Calculated properties

SnMnOCl$_2$ (Cmcm)
functional: r²SCAN+U+rVV10
nearest-neighbour Sn–O distance: 2.20 Å
nearest-neighbour Mn–O distance: 2.32 Å
nearest-neighbour Mn–Cl distance: 2.49 Å

C$_{14}$H$_{14}$O$_2$S$_2$ (C2/c)
functional: r²SCAN+SOC
valence-band spin splitting: 0.00 meV
valence-band linear Rashba/Dresselhaus spin-splitting coefficient: 0.00 eV Å
conduction-electron spin splitting: 0.00 meV
coefficient α of the linear-in-k spin splitting in the conduction band: 0.00 eV Å

BaP$_3$ (P2$_1$/c)
functional: r²SCAN+rVV10 shifted to the HSE06 gap
RI at 589 nm (almost normal to the bc plane): 3.26
b-axis refractive index at 589 nm: 3.53
n(589 nm) at 5° from c: 3.73

Zn$_2$Rh$_2$La$_3$Si$_4$ (Immm)
functional: DFT-r2SCAN
interband imaginary permittivity ε″ at 3 eV: 13
interband imaginary permittivity ε″ at 5 eV: 8.8

AgLaOTe (P4/nmm)
functional: DFT-r2SCAN
shear modulus: 32.8 GPa
Young's modulus E: 84.7 GPa
Poisson's ratio ν: 0.29
theoretical density: 7.24 g/cm3
bulk modulus B: 65.6 GPa
universal elastic anisotropy index: 0.31

Ti$_5$ON$_4$ (Immm)
functional: DFT-r2SCAN
cell volume per atom: 9.5 Å3/atom

AuPd$_6$Sb (P$\bar{6}$m2)
functional: DFT-r2SCAN
average QTAIM charge of Pd: -0.09 e
average QTAIM charge of Au: -0.17 e
average QTAIM charge of Sb: 0.68 e

La2CF (R-3m)
functional: DFT-r2SCAN
nearest-neighbour La–C distance: 2.62 Å
nearest-neighbour La–F distance: 2.77 Å

double perovskite AgCs$_2$AsCl$_6$ (Fm$\bar{3}$m)
functional: DFT-r2SCAN
r²SCAN energy gap without spin-orbit interaction: 1.43 eV

TbHoCl3 (C2/m)
functional: r²SCAN+rVV10
nearest-neighbour Tb–Cl distance: 2.70 Å
nearest-neighbour Ho–Cl distance: 2.72 Å

K2USb2Se6 (C2/m)
functional: r²SCAN+rVV10
Bader volume averaged over K sites: 22.4 Å^3
Bader volume averaged over U sites: 21.1 Å^3
Bader volume averaged over Sb sites: 22.3 Å^3
Bader volume averaged over Se sites: 37.7 Å^3

Ga$_2$V$_2$Nb (P4/mbm)
functional: DFT-r2SCAN
unscreened Drude plasma frequency ħω_p: 2.84 eV
smallest principal Drude plasma energy ħω_p: 2.10 eV
position of the lowest plasmon resonance: 18.92 eV
solar energy absorption of an opaque layer: 44 %
daylight transmittance of a 10 nm film: 20 %
hyperbolic window width: 0.00 eV

Ti$_2$CS (P6$_3$/mmc)
functional: DFT-r2SCAN
titanium 3d occupation number per atom: 2.8
mean energy of the filled titanium 3d states measured from the Fermi level: -3.22 eV
carbon 2p occupation number per atom: 3.4
mean energy of the filled carbon 2p states measured from the Fermi level: -3.68 eV
sulfur 3p occupation number per atom: 4.7
mean energy of the filled sulfur 3p states measured from the Fermi level: -5.16 eV

Mg$_9$Si$_5$ (R32)
functional: DFT-r2SCAN
m*$_{DOS}$ (electrons): 1.2 m_0
effective density of states for electrons at room temperature: 3.3e+19 per cm³
energy offset of the second conduction band from the first: 0.20 eV
hole eff. mass: 0.33 m_0
hole density-of-states effective mass: 0.66 m_0
effective valence band density of states (300 K): 1.4e+19 per cm³

Ga$_3$AgCs$_2$F$_{12}$ (R$\bar{3}$m)
functional: DFT-r2SCAN
nearest-neighbour Ga–F distance: 1.83 Å
nearest-neighbour Ag–F distance: 2.47 Å
nearest-neighbour Cs–F distance: 2.99 Å

MgSiB$_2$O$_6$ (R$\bar{3}$)
functional: r²SCAN+SOC
valence-band spin splitting: 0.00 meV
valence-band linear Rashba/Dresselhaus spin-splitting coefficient: 0.00 eV Å
conduction-electron spin splitting: 0.00 meV
coefficient α of the linear-in-k spin splitting in the conduction band: 0.00 eV Å

MgPdTi6S12 (C2/m)
functional: DFT-r2SCAN
cell volume per atom: 18.5 Å3/atom

Mg$_3$Y$_4$ (P6/mmm)
functional: DFT-r2SCAN
yttrium 4d occupation number per atom: 2.2
mean energy of the filled yttrium 4d states measured from the Fermi level: -0.88 eV

MnK$_5$Cl$_8$ (Cmmm)
functional: r²SCAN+U+rVV10
E$_{hull}$: 50 meV per atom
theoretical density: 1.92 g/cm3

RhNiCa (Imma)
functional: DFT-r2SCAN
minimum Ni–Ni interatomic distance: 2.52 Å
nearest-neighbour Ni–Rh distance: 2.58 Å
nearest-neighbour Ca–Ni distance: 2.99 Å

AgK$_2$PS$_4$ (P$\bar{1}$)
functional: r²SCAN+rVV10
E$_{form}$: -0.89 eV/atom

RuCeSi (P4/nmm)
functional: DFT-r2SCAN
net magnetic moment μ: 0.42 μB per atom

ICl (P2$_1$/c)
functional: r²SCAN+SOC
r2SCAN E$_g$ w/ SOC: 1.49 eV

Pb$_3$AlZr$_5$ (P6$_3$/mcm)
functional: DFT-r2SCAN
E$_{form}$: -0.45 eV/atom